Simulation summary

| crystal | space group | method | result |
|---|---|---|---|
| V5Si3 | I4/mcm | r²SCAN | Bader volume averaged over V sites 10.9 Å³; Bader volume averaged over Si sites 16.5 Å³ |
| monoclinic KFe(SeO4)2 | No. 12 | r2SCAN+U | average K Bader charge 0.91 e; average Fe Bader charge 2.05 e; average Se Bader charge 3.00 e; average O Bader charge -1.12 e |
| CsYW2O8 | P-3m1 | r²SCAN | splitting of the top two valence bands 0.00 eV |
| triclinic C6H7NS | No. 2 | HSE | calculated energy band gap 3.25 eV |